transition-state theory on rev-vdW-DF2//r²SCAN+rVV10 (no better than guessing on published processes) run on bare TiN(100) versus amorphous Si3N4 with 4.3 NH2 and 4.3 NH per nm², initial uptake of tricarbonyl(2,3-dimethylbutadiene)ruthenium after the inhibitor pyridine (100 Pa; a layer with a one-molecule gap in each cell wherever it stays), precursor at 10 Pa (remark: this method missed its lab check on sticking probabilities; first steps on ideal surfaces, not a film's selectivity; one patch of a glass that a learned potential made; the limits are for a further step that takes 1 s or no time; the slab has a lower form; this approach missed its lab check on selectivity; uptake on TiN(100) may be too low) finished: lower limit of the base-10 logarithm of the rate of uptake on TiN(100) relative to that on Si₃N₄ at 150 °C = -7.2, lower limit of the base-10 logarithm of the rate of uptake on TiN(100) relative to that on Si₃N₄ at 250 °C = -8.9, lower limit of the base-10 logarithm of the rate of uptake on TiN(100) relative to that on Si₃N₄ at 350 °C = -10.0, log10 of the TiN(100)/Si₃N₄ uptake rate ratio, upper limit, at 150 °C = -3.9, log10 of the TiN(100)/Si₃N₄ uptake rate ratio, upper limit, at 250 °C = -3.6, log10 of the TiN(100)/Si₃N₄ uptake rate ratio, upper limit, at 350 °C = -3.4
r2SCAN run on tetragonal intermetallic CuAl₂ (I4/mcm, No. 140), isolated 1.84 nm thick (110) slab, 17-layer slab, Al-terminated on both sides, outermost Al–Al interlayer spacing 1.35 Å before relaxation, transport along [11̄1̄] at 300 K (remark: not checked against measurements) finished: width-normalized ballistic conductance = 17.9 G₀/nm, ballistic Landauer conductance per cross-sectional area G/A = 0.753 ×10¹⁵ S/m², area-normalized ballistic conductance relative to bulk = 0.789, conductivity ratio σ/σ_bulk assuming equal, constant relaxation times = 0.631
HSE06 run on alpha-Si₃N₄, point defect Taᵢ, Δμi = 0 for all elements, relative to the elemental phases (remark: a lower state may be missing; an unsure finite-size correction; a hybrid suits this metal reservoir poorly; not checked against measurements) finished: ΔEf(q = -5) with the Fermi energy at the VBM = 34.51 eV
r2SCAN run on (332)[11̄0] symmetric tilt grain boundary in C11b MoSi₂ finished: closest Mo-Mo approach = 3.12 Å, minimum Mo-Si distance = 2.36 Å, closest Si-Si approach = 2.39 Å
PBEsol run on rock-salt TiN (Fm-3m), Re on Ti's site (remark: not checked against measurements) finished: lowest principal value of the force dipole tensor (positive when it dilates the crystal) = 1.0 eV, P2, elastic dipole tensor eigenvalue with P1 ≤ P2 ≤ P3 (positive for expansion) = 1.3 eV, elastic dipole tensor, max. principal value (> 0 for expansion) = 1.3 eV
r²SCAN+rVV10 run on gaseous bis(1-dimethylamino-2-propoxo)nickel (Ni(dmap)2), C atom (bonded to 3 H and N; one of 4 alike), single molecule in vacuum finished: min. C-H bond distance = 1.09 Å, longest C–H bond length = 1.10 Å, d(C–N) = 1.47 Å
r2SCAN run on amorphous indium gallium zinc oxide with an atomic ratio of In:Ga:Zn = 2:2:1, Ga atom (bonded to 5 O; to 4 O without the defect; 3.45 Å from the defect) at interstitial H (charge -1; as a hydroxyl; nearest metals Ga at 2.5 Å, In at 2.7 Å, Ga at 3.2 Å, In at 3.2 Å and Ga at 3.5 Å) (remark: such values missed their lab check; a learned potential made the glass; it may ionize in a larger cell; metals trap two of the electrons, and in HSE06 such forms are almost never as stable as charge +1; includes a lasting rearrangement of the glass) finished: ⁷¹Ga QCC (C_Q) = -25.8 MHz, quadrupolar asymmetry parameter ηQ = 0.50
PBE0-D3(BJ) run on gaseous Zr(NMe2)3(OMe) finished: dipole moment of the molecule, μ = 0.32 D, HOMO eigenvalue = -5.88 eV, theoretical HOMO–LUMO gap = 5.57 eV, ZPE = 746.6 kJ mol⁻¹, molar entropy under standard conditions of pressure, 298 K = 607 J/(mol K), strongest infrared absorption peak, harmonic wavenumber = 2963 cm-1
r²SCAN+rVV10 run on Si(110) (rest of the surface covered with H), reaction Si2H5* + H* → SiH2* + SiH4(g) (elimination from an adsorbed fragment; the group's SiH3 leaves with the other site's H, and its Si atom bonds to that site) at two bonded surface atoms (Si-Si2H5 and Si-H), A_cell = 1.25 nm² finished: outward dipole change Δμ per cell (TS − initial surface) = 0.00 e Å, transition-state Hirshfeld charge of the reacting hydrogen atom = -0.06 e, change in slab dipole per cell along the outward normal from before to after the step, once any volatile product has left = 0.06 e Å
B2GP-PLYP-D3(BJ)//ωB97X-D3(BJ) run on gaseous TiCpMe2⁻, triplet, anion of: (cyclopentadienyl)dimethyltitanium (remark: the singlet is spin-contaminated, so the true gap is probably about twice this) finished: electronic energy difference (singlet minus triplet) = 0.24 eV
LDA run on wurtzite GaN with Mg on 2.08% of the cation sites and O on 2.08% of the anion sites, zero stress, one Ga₄₇MgN₄₇O special quasirandom structure (SQS) (remark: the same calculation in HSE06 missed its lab check) finished: theoretical band gap (counting any defect levels) = 2.08 eV
ωB97M-V/SMD//B3LYP-D4 with no outer waters run on aqueous [Ni(C2H7NO)2(H2O)2]²⁺, octahedral, triplet, ligand bound by 2 alcohol OH and 2 amine N, protonated at coordinated alcohol O ×2; ligand, in any protonation state: ethanolamine finished: E(HOMO) = -9.728 eV, LUMO eigenvalue (state may have diffuse character) = 0.585 eV, continuum solvation energy = -809.4 kJ mol⁻¹, μ (center-of-mass origin) = 3.15 D